Compound  Symmetry  Theory  Result
Au6 Mg1 Zn12  No. 148  DFT (r2SCAN)  average net Bader charge per Mg atom 1.62 e; average net Bader charge per Au atom -0.92 e; average net Bader charge per Zn atom 0.33 e
Au4 In1 Mg2 Sn1  No. 166  DFT (r2SCAN)  energy width ΔE of the hyperbolic window 0.00 eV; mean imaginary part of the interband dielectric function from 800 to 2500 nm 67
Cu1 Ni14 W1  No. 123  DFT (r2SCAN)  net magnetization 0.45 μB/atom
Ba2 S6 Se1  No. 2  r2SCAN+rVV10  44 component of the elastic stiffness tensor in Voigt notation 12.9 GPa; 55 component of the elastic stiffness tensor in Voigt notation 12.7 GPa; 66 component of the elastic stiffness tensor in Voigt notation 10.8 GPa; 14 component of the elastic stiffness tensor in Voigt notation 0.1 GPa; 15 component of the elastic stiffness tensor in Voigt notation 2.2 GPa; 16 component of the elastic stiffness tensor in Voigt notation 1.9 GPa